Simulation summary

clean GaN(0001)-(2×2) with Ga adatoms, neutral Al atom on Ga's site, 1.05 nm² supercell by HSE06-D3(BJ)//r2SCAN+rVV10 (remark: r2SCAN+rVV10 missed its lab check) => segregation energy from the fifth atomic layer to an adatom's place (negative if favourable) 2.21 eV, segregation energy from the fifth atomic layer to the top atomic layer (a site that bears an adatom) (negative if favourable) 0.62 eV, segregation energy from the fifth atomic layer to the top atomic layer (a threefold site) (negative if favourable) 0.36 eV, seg. energy (5th → 3rd atomic plane, negative if the 3rd is preferred) -0.09 eV
clean GaN(0001)-(2×2) with Ga adatoms, neutral Si atom on Ga's site, 1.05 nm² supercell by rev-vdW-DF2//r2SCAN+rVV10 (remark: r2SCAN+rVV10 missed its lab check; the polar slab has an unscreened field) => segregation energy from the fifth atomic layer to an adatom's place (negative if favourable) 1.18 eV, segregation energy from the fifth atomic layer to the top atomic layer (a site that bears an adatom) (negative if favourable) 0.04 eV, segregation energy from the fifth atomic layer to the top atomic layer (a threefold site) (negative if favourable) 0.47 eV, seg. energy (5th → 3rd atomic plane, negative if the 3rd is preferred) -0.51 eV